First-principles data

- monoclinic CuRh3 (space group #12), neutral copper-site vacancy (VCu), 32-atom cell, Cu-rich: HSE06 hybrid DFT (remark: doubtful: it includes the strain energy of another functional's geometry) defect formation energy 1.7 eV
- Hf6PdGa2 (space group P-62m), neutral Ga vacancy, 27-atom cell, from the pure elements: AM05 (remark: doubtful: it includes the strain energy of another functional's geometry) defect formation energy 3.6 eV
- Pt2Pd8Bi (space group P-1), neutral Pt vacancy, 33-atom cell, from the pure elements: r²SCAN+SOC (remark: doubtful: it includes the strain energy of another functional's geometry) defect formation energy 1.4 eV
- CdZn5Te6 (space group P3m1), neutral Zn interstitial, 36-atom cell, from the pure elements: DFT (PBEsol) defect formation energy 1.7 eV
- tetragonal Al2CuCo2 (space group #139), neutral copper-site vacancy (VCu), 25-atom cell, from the pure elements: DFT-LDA (remark: doubtful: it includes the strain energy of another functional's geometry) defect formation energy 0.5 eV
- monoclinic TaHf2Se3Te3 (space group #8), neutral tellurium-site vacancy (VTe) (next to 2 Hf and 1 Ta), 27-atom cell, from the pure elements: r2SCAN meta-GGA (remark: doubtful: it includes the strain energy of another functional's geometry) defect formation energy 2.6 eV
- trigonal In6Ag3Ni (space group #156), neutral indium-site vacancy (VIn) (next to 2 Ag, 6 In and 3 Ni), 30-atom cell, from the pure elements: WC (remark: doubtful: it includes the strain energy of another functional's geometry) defect formation energy 0.2 eV
- trigonal AgPt2Se3 (space group #164), neutral selenium antisite on the platinum site (SePt) (6-fold site), 36-atom cell, from the pure elements: HSE06 hybrid DFT (remark: doubtful: it includes the strain energy of another functional's geometry) defect formation energy 1.7 eV
- monoclinic Al3In3N5P (space group #8), neutral aluminum-site vacancy (VAl) (site 2 of 3), 36-atom cell, from the pure elements: r2SCAN meta-GGA defect formation energy 5.4 eV
- tetragonal Ru2LaSiAs (space group #107), neutral arsenic-site vacancy (VAs), 25-atom cell, from the pure elements: HSE06 hybrid DFT (remark: doubtful: it includes the strain energy of another functional's geometry) defect formation energy 5.2 eV
- Si4GeSn3 (space group Pmm2), neutral Si vacancy (site 3 of 3), 32-atom cell, from the pure elements: HSE06 hybrid DFT (remark: doubtful: it includes the strain energy of another functional's geometry) defect formation energy 2.4 eV
- rhombohedral Nb3C2 (space group #167), neutral interstitial niobium (Nb_i), 40-atom cell, C-rich: DFT (PBEsol) defect formation energy 7.0 eV
- tetragonal Nb2Ti5HfN8 (space group #139), neutral niobium-site vacancy (VNb), 32-atom cell, from the pure elements: N12 (remark: doubtful: it includes the strain energy of another functional's geometry) defect formation energy 2.5 eV
- monoclinic Zn4Ag (space group #12), neutral silver-site vacancy (VAg), 30-atom cell, Zn-rich: r²SCAN+D4 (remark: doubtful: it includes the strain energy of another functional's geometry) defect formation energy 0.6 eV
- orthorhombic BiAg14Au (space group #38), neutral silver-site vacancy (VAg) (site 5 of 7), 32-atom cell, from the pure elements: r2SCAN meta-GGA defect formation energy 0.9 eV
- monoclinic PtSeTe (space group #12), neutral selenium-site vacancy (VSe) (site 1 of 2), 36-atom cell, from the pure elements: rVV10 defect formation energy 1.6 eV
- tetragonal AlY2MgN (space group #123), neutral magnesium-site vacancy (VMg), 30-atom cell, from the pure elements: MACE-MPA-0 (machine-learned potential) defect formation energy 1.9 eV
- orthorhombic In3PAsSb (space group #25), neutral arsenic antisite on the phosphorus site (AsP) (site 2 of 2), 24-atom cell, from the pure elements: rSCAN (remark: doubtful: it includes the strain energy of another functional's geometry) defect formation energy -0.1 eV
- Zr2Ti3NbN6 (space group Pm), neutral Zr vacancy (site 2 of 2), 24-atom cell, from the pure elements: HSE06 hybrid DFT (remark: doubtful: it includes the strain energy of another functional's geometry) defect formation energy 3.1 eV
- orthorhombic Al4Co2TaTi (space group #25), neutral titanium-site vacancy (VTi), 32-atom cell, from the pure elements: DFT (PBEsol) defect formation energy 3.4 eV
- tetragonal Ag2MgGeTe4 (space group #121), neutral magnesium antisite on the silver site (MgAg), 32-atom cell, from the pure elements: PET-OMat-S+D3(BJ) (machine-learned potential) defect formation energy -1.3 eV
- tetragonal MnSr2Ge2O7 (space group #113), neutral germanium antisite on the strontium site (GeSr), 48-atom cell, from the pure elements: HSE06 hybrid DFT defect formation energy 5.2 eV
- monoclinic PtRh4Ru5 (space group #6), neutral ruthenium antisite on the rhodium site (RuRh) (next to 2 Pt, 4 Rh and 6 Ru), 40-atom cell, from the pure elements: HSE06 hybrid DFT (remark: doubtful: it includes the strain energy of another functional's geometry) defect formation energy -0.1 eV
- triclinic GaIn6As6Sb (space group #1), neutral interstitial indium (In_i), 28-atom cell, from the pure elements: HSE06 hybrid DFT (remark: doubtful) defect formation energy 2.6 eV
- trigonal ZnCd2Mg3Se6 (space group #156), neutral cadmium-site vacancy (VCd) (site 2 of 2), 48-atom cell, from the pure elements: r²SCAN+D3(BJ)-ATM (remark: doubtful: it includes the strain energy of another functional's geometry) defect formation energy 3.9 eV
- FrAsH (space group C2/m), neutral F interstitial, 36-atom cell, from the pure elements: PET-MAD-S 1.6 (machine-learned potential) (remark: doubtful: it relaxed to a cell whose proportions differ from the given one's by over 8%) defect formation energy -4.5 eV
- AuTeH (space group P-1), neutral Te vacancy, 36-atom cell, from the pure elements: HSE06+D3(BJ) (remark: doubtful: it includes the strain energy of another functional's geometry) defect formation energy 2.2 eV
- Sn3Si2 (space group Imma), neutral Si vacancy (site 1 of 2), 30-atom cell, Sn-rich: HSE06 hybrid DFT (remark: doubtful: it includes the strain energy of another functional's geometry) defect formation energy 1.3 eV
- orthorhombic Pt5Rh6Ta (space group #65), neutral platinum-site vacancy (VPt) (site 2 of 3), 36-atom cell, from the pure elements: OFR2 (remark: doubtful: it includes the strain energy of another functional's geometry) defect formation energy 2.3 eV
- covellite CuS, neutral copper-site vacancy (VCu) (3-fold site), 36-atom cell, S-rich: AM05 (remark: doubtful: it includes the strain energy of another functional's geometry) defect formation energy 0.5 eV
- Sr2IrZn7 (space group P-4m2), neutral Zn vacancy (site 3 of 5), 30-atom cell, from the pure elements: PET-MAD-S 1.6 (machine-learned potential) (remark: doubtful: it relaxed to a cell whose proportions differ from the given one's by over 8%) defect formation energy 0.8 eV
- orthorhombic Hf2MgO5 (space group #36), neutral oxygen-site vacancy (VO) (site 3 of 5), 32-atom cell, from the pure elements: r²SCAN+rVV10 defect formation energy 7.0 eV